Calculated properties

gaseous Sn(dmamp), name: (1-dimethylamino-2-methyl-2-propoxo)tin / binary-encounter-Bethe (BEB) theory on G0W0 levels//ωB97X-D3(BJ) (remark: this method missed its lab check) / σ_max (total electron-impact ionization) 26.4 Å²
gaseous SnMe(OH)3, name: trihydroxo(methyl)tin / binary-encounter-Bethe (BEB) theory on Hartree-Fock orbitals with an ωB97M-V threshold (remark: this method missed its lab check) / σ_max (total electron-impact ionization) 11.1 Å²
gaseous MoO2HCl, name: chlorohydridodioxomolybdenum / binary-encounter-Bethe (BEB) theory on G0W0 levels//ωB97X-D3(BJ) (remark: not checked against measurements) / σ_max (total electron-impact ionization) 10.7 Å² / electron energy at which the ionization cross section peaks 84 eV
gaseous [AlBr3]2, name: aluminium tribromide dimer / binary-encounter-Bethe (BEB) theory on G0W0 levels//ωB97X-D3(BJ) (remark: this method missed its lab check) / σ_max (total electron-impact ionization) 29.5 Å²
gaseous ZrCpH2, name: (cyclopentadienyl)dihydridozirconium / binary-encounter-Bethe (BEB) theory on G0W0 levels//ωB97X-D3(BJ) (remark: not checked against measurements) / σ_max (total electron-impact ionization) 18.5 Å² / electron energy at which the ionization cross section peaks 66 eV
gaseous Mo(NtBu)2Br2, name: dibromobis(tert-butylimido)molybdenum / binary-encounter-Bethe (BEB) theory on G0W0 levels//ωB97X-D3(BJ) (remark: not checked against measurements) / σ_max (total electron-impact ionization) 40.9 Å² / electron energy at which the ionization cross section peaks 70 eV
gaseous TiH2Cl, name: chlorodihydridotitanium / binary-encounter-Bethe (BEB) theory on G0W0 levels//ωB97X-D3(BJ) (remark: not checked against measurements) / σ_max (total electron-impact ionization) 8.25 Å² / electron energy at which the ionization cross section peaks 69 eV
gaseous SiF3(OiPr), name: trifluoro(isopropoxy)silane / binary-encounter-Bethe (BEB) theory on Hartree-Fock orbitals with an ωB97M-V threshold (remark: this method missed its lab check) / σ_max (total electron-impact ionization) 13.2 Å²
gaseous SnOI, name: iodooxotin / binary-encounter-Bethe (BEB) theory on G0W0 levels//ωB97X-D3(BJ) (remark: this method missed its lab check) / σ_max (total electron-impact ionization) 11.1 Å²
gaseous Fe(C6H6), name: (benzene)iron / binary-encounter-Bethe (BEB) theory on G0W0 levels//ωB97X-D3(BJ) (remark: not checked against measurements; spin-contaminated) / σ_max (total electron-impact ionization) 20.4 Å² / electron energy at which the ionization cross section peaks 78 eV
gaseous GaH2(NiPr2), name: (diisopropylamido)dihydridogallium / binary-encounter-Bethe (BEB) theory on G0W0 levels//ωB97X-D3(BJ) (remark: this method missed its lab check) / σ_max (total electron-impact ionization) 24.0 Å²
gaseous Sn(iPr)(NMe2)2, name: bis(dimethylamido)(isopropyl)tin / binary-encounter-Bethe (BEB) theory on G0W0 levels//ωB97X-D3(BJ) (remark: this method missed its lab check) / σ_max (total electron-impact ionization) 31.7 Å²
gaseous SiBr(NMe2), name: bromo(dimethylamido)silicon / binary-encounter-Bethe (BEB) theory on G0W0 levels//ωB97X-D3(BJ) (remark: this method missed its lab check) / σ_max (total electron-impact ionization) 16.3 Å²
gaseous InH3(NHMe2), name: (dimethylamine)trihydridoindium / binary-encounter-Bethe (BEB) theory on G0W0 levels//ωB97X-D3(BJ) (remark: this method missed its lab check) / σ_max (total electron-impact ionization) 14.4 Å²
gaseous Cu(NEtMe), name: (ethylmethylamido)copper / binary-encounter-Bethe (BEB) theory on G0W0 levels//ωB97X-D3(BJ) (remark: not checked against measurements) / σ_max (total electron-impact ionization) 16.2 Å² / electron energy at which the ionization cross section peaks 82 eV
gaseous Sc(NH2)2, name: diamidoscandium / binary-encounter-Bethe (BEB) theory on G0W0 levels//ωB97X-D3(BJ) (remark: not checked against measurements) / σ_max (total electron-impact ionization) 10.8 Å² / electron energy at which the ionization cross section peaks 68 eV
gaseous MoPhCl5, name: pentachloro(phenyl)molybdenum / binary-encounter-Bethe (BEB) theory on G0W0 levels//ωB97X-D3(BJ) (remark: not checked against measurements) / σ_max (total electron-impact ionization) 36.7 Å² / electron energy at which the ionization cross section peaks 69 eV
gaseous Ag(OH), name: hydroxosilver / binary-encounter-Bethe (BEB) theory on G0W0 levels//ωB97X-D3(BJ) (remark: not checked against measurements) / σ_max (total electron-impact ionization) 8.49 Å² / electron energy at which the ionization cross section peaks 86 eV
gaseous GaMe(OH), name: hydroxo(methyl)gallium / binary-encounter-Bethe (BEB) theory on Hartree-Fock orbitals with an ωB97M-V threshold (remark: this method missed its lab check) / σ_max (total electron-impact ionization) 7.83 Å²
gaseous AlCl2(OSiMe3), name: dichloro(trimethylsiloxo)aluminium / binary-encounter-Bethe (BEB) theory on Hartree-Fock orbitals with an ωB97M-V threshold (remark: this method missed its lab check) / σ_max (total electron-impact ionization) 21.1 Å²
gaseous Pt(C2H4)(CO)2, name: dicarbonyl(ethylene)platinum / binary-encounter-Bethe (BEB) theory on G0W0 levels//ωB97X-D3(BJ) (remark: not checked against measurements) / σ_max (total electron-impact ionization) 18.6 Å² / electron energy at which the ionization cross section peaks 79 eV
gaseous S(OtBu)2, name: bis(tert-butoxo)sulfur / binary-encounter-Bethe (BEB) theory on Hartree-Fock orbitals with an ωB97M-V threshold (remark: this method missed its lab check) / σ_max (total electron-impact ionization) 26.6 Å²
gaseous GaCl3(NHMe2), name: trichloro(dimethylamine)gallium / binary-encounter-Bethe (BEB) theory on Hartree-Fock orbitals with an ωB97M-V threshold (remark: this method missed its lab check) / σ_max (total electron-impact ionization) 19.0 Å²
gaseous SnCl(NH2)3, name: triamidochlorotin / binary-encounter-Bethe (BEB) theory on G0W0 levels//ωB97X-D3(BJ) (remark: this method missed its lab check) / σ_max (total electron-impact ionization) 15.5 Å²